Simulation summary

[HSE06 on r²SCAN geometries] underdense amorphous InGaZnO4 of density 5.53 g/cm³, In atom (bonded to 5 O; 3.40 Å from the defect) at interstitial H (charge -1; as H on metal; nearest metals Zn at 1.6 Å, Zn at 2.0 Å, Zn at 2.6 Å, Ga at 3.1 Å and Ga at 3.2 Å) (remark: such values missed their lab check, which had only other elements; a learned potential made the glass; usually not the lowest form at this charge): C_Q (e²qQ/h) of ¹¹⁵In = 125 MHz